Crystal & Symmetry & Method & Result \\
\hline
rubidium lithium sulfate & Pna2₁ & PBE0 & calculated smallest direct gap 7.83 eV; D_calc 2.92 g/cm3; energy relative to the most stable decomposition products -13 meV per atom \\
RaIBr & P4/nmm & hybrid DFT (HSE06) & calculated smallest direct gap 4.56 eV \\
BaZnSi₂Te₆ & P1 & HSEsol & calculated smallest direct gap 2.11 eV; D_calc 5.29 g/cm3 \\
PbTeO3 & P41 & DFT (r2SCAN) & calculated smallest direct gap 3.48 eV \\
Au₄TeI₂ & C2/m & hybrid DFT (HSE06) & calculated smallest direct gap 1.39 eV \\
CsMoCl₄ & Amm2 & r2SCAN+U & calculated smallest direct gap 1.99 eV \\
GePH & P2₁3 & hybrid DFT (HSE06) & calculated smallest direct gap 3.16 eV \\
CsRbSc₂I₆ & P6₃/mmc & hybrid DFT (HSE06) & calculated smallest direct gap 0.94 eV \\
Hg2O & P-1 & hybrid DFT (HSE06) & calculated smallest direct gap 1.75 eV \\
NaMnF₄ & P2₁/c & DFT (r2SCAN) & calculated smallest direct gap 2.16 eV \\
ZnCr₂Se₂S₂ & F4̄3m & DFT (r2SCAN) & calculated smallest direct gap 1.43 eV \\
TlScO2 & R-3m & hybrid DFT (HSE06) & calculated smallest direct gap 1.75 eV \\
Na2CdS2 & P3221 & hybrid DFT (HSE06) & calculated smallest direct gap 2.71 eV \\
NaTeO₂Cl & P2₁/m & hybrid DFT (HSE06) & calculated smallest direct gap 4.81 eV; calculated band gap including spin-orbit coupling 4.38 eV; D_calc 3.89 g/cm3; energy relative to the most stable decomposition products 27 meV per atom \\
Na2W2O7 & Cm & r2SCAN+U & calculated smallest direct gap 2.84 eV \\
LiAlC & F-43m & hybrid DFT (HSE06) & calculated smallest direct gap 4.41 eV \\